| formula | theory | remark | result |
|---|---|---|---|
| InₓGa₁₋ₓAs (x = 0.25)/AlAs₁₋ₓSbₓ (x = 0.1875) interface, strained to In₀.₂₅Ga₀.₇₅As (001) | HSE06+SOC | - | conduction band lineup (AlAs₀.₈₁₂₅Sb₀.₁₈₇₅ measured from In₀.₂₅Ga₀.₇₅As) 0.488 eV; valence band lineup (In₀.₂₅Ga₀.₇₅As measured from AlAs₀.₈₁₂₅Sb₀.₁₈₇₅) 0.277 eV; calculated energy gap of In₀.₂₅Ga₀.₇₅As 0.883 eV; calculated energy gap of AlAs₀.₈₁₂₅Sb₀.₁₈₇₅ 1.65 eV |
| InAs₁₋ₓSbₓ (x = 0.125)/AlAs₁₋ₓSbₓ (x = 0.75) interface, strained to GaSb (001) | HSE06+SOC | - | conduction band lineup (AlAs₀.₂₅Sb₀.₇₅ measured from InAs₀.₈₇₅Sb₀.₁₂₅) 1.20 eV; valence band lineup (InAs₀.₈₇₅Sb₀.₁₂₅ measured from AlAs₀.₂₅Sb₀.₇₅) 0.0473 eV; calculated energy gap of InAs₀.₈₇₅Sb₀.₁₂₅ 0.135 eV; calculated energy gap of AlAs₀.₂₅Sb₀.₇₅ 1.38 eV |
| In0.25Al0.125Ga0.625N/AlN on Al0.1875Ga0.8125N(0001) | HSE06+SOC | - | conduction band lineup (AlN measured from In₀.₂₅Al₀.₁₂₅Ga₀.₆₂₅N) 1.94 eV; calculated energy gap of In₀.₂₅Al₀.₁₂₅Ga₀.₆₂₅N 2.44 eV; calculated energy gap of AlN 5.18 eV |
| AlAs₁₋ₓPₓ (x = 0.125)/ZnSe₁₋ₓTeₓ (x = 0.0625) interface, strained to ZnSe₀.₉₃₇₅Te₀.₀₆₂₅ (110) | HSE06+SOC | this method failed a lab check: barrier for electrons | conduction band lineup (ZnSe₀.₉₃₇₅Te₀.₀₆₂₅ measured from AlAs₀.₈₇₅P₀.₁₂₅) -0.149 eV |